Calculated properties

formula & case & functional & remark & distance between the attacked Ge and the leaving O [Å] & distance between the attacked Ge and the O of the molecule [Å] & distance between the O of the molecule and the transferred H [Å] & O(leaving)–H(transferred) distance [Å] \\
\hline
amorphous GeO2 & reaction Ge-O + H2O → Ge-OH + H-O of one molecule with one Ge-O bond, at one 1.77 Å bond picked for a low transition state and for a low product, with the attacked Ge bonded to 4 O, and the leaving O to 2 Ge at an angle of 114° to the bond, with the molecule beside it, before it reacts & r²SCAN+rVV10 & a learned potential made the glass & 1.84 & 1.98 & 0.98 & 2.25 \\